Simulation summary

With TASK, we obtain for La-on-Hf substitutional defect near the amorphous HfO₂/amorphous InGaZn₄O₇ heterointerface (interface 1, depth 0.8 Å into a-HfO₂, 5 oxygen neighbors) (remark: one site in one model; a metastable level in HSE06; involves a charge at which the stack's own anions bond to each other; the same calculation in HSE06 missed its lab check) a Fermi level above the amorphous InGaZn₄O₇ VBM at which charge states +1 and 0 have equal formation energy of 1.14 eV.